DFT results

8H-SiC (P63mc) (+1.5% biaxial strain in the (0001) plane) was studied in PBE, where its lattice strain perpendicular to the (0001) planes equals -0.293 %.
Al₁₀MoW (No. 149) (+2.25% shear strain between [11-20] and [1-100]) was studied in PBEsol, where its ⟨dNN⟩ equals 2.735 Å, its shortest Al nearest-neighbour distance equals 2.727 Å and its distance from aluminum to the furthest atom in its first coordination sphere equals 2.897 Å.
InSbSeTe₂ (No. 44) was studied in SCAN, where its calculated band-gap energy equals 0.00 eV.
Within PBEsol, Sn2Ge3Se5 (C2/m) (-2% biaxial strain in the (001) plane) is found to have a mean atomic volume of 22.7 Å³ per atom.
CoMnHf₂ (No. 107) was studied in RPBE (remark: doubtful: the average over energy may be far from the value at the Fermi level itself, and can even change the other way), where its D(E) averaged from about 0.4 eV below to about 0.4 eV above EF equals 0.707 states/eV per atom.
Within PW91, BiSb₃Si₄O₁₄ (No. 166) is found to have a harmonic mean of the directional hole effective masses of 2.174 m₀.
Within PBE, SnSiO₄ (No. 4) is found to have a formation energy of -2.05 eV per atom.
Within PBEsol, rock-salt PbTe (Fm-3m) is found to have a density of 8.314 g/cm³, a ⟨dNN⟩ of 3.222 Å, a unit-cell parameter a of 6.443 Å and an average distance from the Te site to its 6 nearest neighbors of 3.222 Å. As measured, it has a density of 8.22 g/cm³ (rock-salt) and a = 6.462 Å (rocksalt, 300 K).
Within mBJ, Zn₃CaTe₄ (No. 38) is found to have a calculated band-gap energy of 2.22 eV.
KCsBrI (No. 99) (-1% biaxial strain in the (100) plane) was studied in PET-OMAD-S (machine-learned potential), where its mean atomic volume equals 45.6 Å³ per atom.
AlHf₄N₃ (No. 194) was studied in PBE, where its density equals 11.85 g/cm³, its ⟨dNN⟩ equals 2.334 Å, its unit-cell parameter a equals 3.196 Å, its c-axis length equals 24.81 Å and its average first-shell bond length around the Hf site equals 2.259 Å.
Within SevenNet-l3i5 (machine-learned potential), MoRuCN (No. 186) is found to have a formation energy of 0.21 eV per atom.
NbHf₃O₈ (No. 38) (-1% uniaxial strain along [010]) was studied in PBEsol, where its mean atomic volume equals 10.6 Å³ per atom.
Within PBE+U, CrCoNa₂F₇ (No. 12) is found to have a magnetic moment per atom of 0.27 μB/atom. In experiments on CrCoNa2F7 (Imma), the saturation moment per atom is 0.00491 μB (spontaneous moment, extrapolated to 0 K, magnetisation).
NbTaN (No. 156) (-0.5% uniaxial strain along [0001]) was studied in PET-OMAD-S (machine-learned potential), where its mean atomic volume equals 13.2 Å³ per atom.
NbTi₂HfSi₄ (No. 47) (+1.2% biaxial strain in the (001) plane) was studied in PBE, where its D(E) averaged from about 0.2 eV below to about 0.2 eV above EF equals 0.594 states/eV per atom, its total energy per atom referenced to zero strain equals 2.147 meV atom⁻¹ and its average in-plane stress (tensile positive) equals 1.812 GPa.
Within PET-MAD-S 1.6 (machine-learned potential), In3GaTe4 (I422) (+3% biaxial strain in the (001) plane) is found to have a total energy per atom referenced to zero strain of 6.930 meV atom⁻¹ and an average in-plane stress (tensile positive) of 1.108 GPa.
Ta3VO10 (Cm) was studied in PBE, where its mean atomic volume equals 16.4 Å³ per atom.
SnSi₃O₈ (No. 25) (+1% uniaxial strain along [001]) was studied in PBE, where its harmonic mean of the directional hole effective masses equals 1.415 m₀, its total energy per atom referenced to zero strain equals 1.260 meV atom⁻¹ and its σ (uniaxial, tension positive) equals 4.533 GPa.
Zn₃CdTe₄ (No. 156) (+1% uniaxial strain along [0001]) was studied in PBE+D4, where its total energy per atom referenced to zero strain equals 0.723 meV atom⁻¹ and its σ (uniaxial, tension positive) equals 0.779 GPa.
Within r2SCAN, tetragonal BiOBr (P4/nmm) is found to have a calculated band-gap energy of 2.52 eV. Measurements on it find a band gap of 2.75 eV.
gold(I) iodide (No. 216) was studied in PBE, where its calculated band-gap energy equals 0.00 eV.
ScInN₂ (No. 156) was studied in BLYP, where its elastic stiffness constant C33 equals 171.9 GPa and its elastic stiffness constant C44 equals 46.85 GPa.
Within PBE, rhombohedral aluminum carbide (No. 166) (+4.5% biaxial strain in the (11-20) plane, other dimensions held) is found to have a total energy per atom referenced to zero strain of 51.98 meV atom⁻¹ and an average in-plane stress (tensile positive) of 14.48 GPa.
AlGaB₃N₅ (No. 160) was studied in PET-OMat-S (machine-learned potential), where its mean atomic volume equals 8.0 Å³ per atom.
Within PBE, CsRbFCl (P4mm) (remark: without LO-TO splitting) is found to have a highest phonon wavenumber at q = 0 (without LO–TO splitting) of 172 cm^-1.
Within r2SCAN, In₂AsAlN₄ (No. 82) is found to have a CBM effective mass of 0.59 m₀.
Within PBE, Fe₁₀PrTm (No. 47) is found to have a unit-cell parameter a of 3.944 Å, a length of lattice vector b of 5.047 Å and a c-axis length of 8.719 Å.
LiCuCl2 (Pmn21) was studied in PET-OMAD-S (machine-learned potential), where its formation energy equals -1.13 eV per atom.
Within HSE06@PBE, a sheet of W2Se3S is found to have a calculated minimum direct energy gap of 2.074 eV.
PbGe4SiN8 (C2/m) was studied in PBEsol (remark: doubtful: it includes the strain energy of another functional's geometry), where its formation energy equals 0.04 eV per atom.
SnGeO3 (C2/m) (-1.5% biaxial strain in the (001) plane) was studied in r2SCAN+D3(BJ) (remark: doubtful), where its CBM effective mass equals 0.28 m₀.